Calculated properties

r²SCAN run on Sc4Pt5In (P4/mmm, tetragonal) finished: colour parameter L* = 77, CIE a* = 0.00, b* (CIELAB color) = 28, metric chroma C*_ab = 28
r²SCAN+rVV10 run on BaPtBiSb (Cmcm, orthorhombic) finished: colour parameter L* = 75, CIE a* = 0.00, b* (CIELAB color) = 2, metric chroma C*_ab = 3
r²SCAN run on SrPd2Al10 (Cmcm) finished: colour parameter L* = 86, CIE a* = 1, b* (CIELAB color) = 0.00, metric chroma C*_ab = 1
r²SCAN run on Li2RhIn (F-43m, cubic) finished: colour parameter L* = 84, CIE a* = 0.00, b* (CIELAB color) = 8, metric chroma C*_ab = 8
r²SCAN run on Mg3HfZn4 (I4/mmm, tetragonal) finished: colour parameter L* = 81, CIE a* = 0.00, b* (CIELAB color) = 2, metric chroma C*_ab = 2
r²SCAN run on K3Ag (Fm-3m, cubic) finished: colour parameter L* = 83, CIE a* = 11, b* (CIELAB color) = 12, metric chroma C*_ab = 16
r²SCAN run on La3Au9Sn2 (Immm, orthorhombic) finished: colour parameter L* = 82, CIE a* = 0.00, b* (CIELAB color) = 11, metric chroma C*_ab = 11
r²SCAN run on Ca2NiIr3Sb4 (P-4m2, tetragonal) finished: colour parameter L* = 74, CIE a* = 0.00, b* (CIELAB color) = 10, metric chroma C*_ab = 10